Simulation summary

Within LDA, AgGeSiP<sub>3</sub> in P1, triclinic is found to have an electronic density of states near the Fermi level (within about 0.4 eV) of 0.155 states/eV per atom.